Ta2C/Cd2SeTe (001) Schottky junction by r²SCAN => specific interfacial energy 0.85 J/m²
RhSi on Si(001), with segregated Pt by r²SCAN => specific interfacial energy 0.99 J/m²
ScGa3/InGaAs2 (001) Schottky junction by r²SCAN => specific interfacial energy 0.19 J/m²
SnP3/SiGe (001) Schottky junction by r²SCAN => specific interfacial energy 0.45 J/m²
Hf3Si2 on O-terminated diamond(111) by r²SCAN => specific interfacial energy -4.75 J/m²
HfRh3 on InAlAs2(110) by r²SCAN => specific interfacial energy 0.46 J/m²
Ti3Cu4/AlN (10-10) Schottky junction by r²SCAN => specific interfacial energy 1.92 J/m²
Ag3Sb/c-BN (001) Schottky junction by r²SCAN => specific interfacial energy 5.08 J/m²
TiRh3/Si (001) Schottky junction by r²SCAN => specific interfacial energy -0.89 J/m²
LaC2/6H-SiC (000-1) Schottky junction by r²SCAN => specific interfacial energy 1.74 J/m²
ScCu on GaN(10-10) by r²SCAN => specific interfacial energy -1.56 J/m²
Y5Si3/ZnO (0001) Schottky junction by r²SCAN => specific interfacial energy -4.50 J/m²
ScPd/β-Ga2O3 (001) Schottky junction by r²SCAN => specific interfacial energy -2.93 J/m²
CuZn/Si (111) Schottky junction by r²SCAN => specific interfacial energy 0.94 J/m²
Ru2Si/InP (001) Schottky junction by r²SCAN => specific interfacial energy 0.59 J/m²
Ni2B/InAlAs2 (110) Schottky junction by r²SCAN => specific interfacial energy 1.14 J/m²
NiSi on Si(001), with segregated Ge by r²SCAN => specific interfacial energy 1.37 J/m²
IrSn on β-Ga2O3(100) by r²SCAN => specific interfacial energy 1.21 J/m²
TiN/CdTe (110) Schottky junction by r²SCAN => specific interfacial energy 1.54 J/m²
AuZn on CdS(0001) by r²SCAN => specific interfacial energy 0.20 J/m²
Re3B/3C-SiC (110) Schottky junction by r²SCAN => specific interfacial energy 2.69 J/m²
NiGe on InP(110) by r²SCAN => specific interfacial energy 0.87 J/m²
VPt/AlGaAs2 (001) Schottky junction by r²SCAN => specific interfacial energy 0.86 J/m²
HfSn/CdTe (110) Schottky junction by r²SCAN => specific interfacial energy 0.51 J/m²